## triclinic lithium thallium manganese bromide (Li$_2$TlMnBr$_6$) in P$\bar{1}$
DFT-r2SCAN results
total magnetic moment per atom: 0.40 μB/atom

## tetragonal Pt-Ni compound Pt$_2$Ni$_3$(110) surface in I4/mmm, slab thickness = 7.6 Å
r2SCAN+rVV10 results
remark: doubtful
total magnetic moment per atom: 0.62 μB/atom

## tetragonal Sc-Ru-Fe compound Sc$_4$Ru$_3$Fe(100) surface in I4/mmm, slab thickness = 6.7 Å
DFT-r2SCAN results
remark: doubtful
total magnetic moment per atom: 0.51 μB/atom

## rhombohedral rubidium samarium selenide (RbSmSe$_2$) in R$\bar{3}$m, (11$\bar{2}$0) slab, slab thickness = 4.3 Å
DFT-r2SCAN results
total magnetic moment per atom: 1.25 μB/atom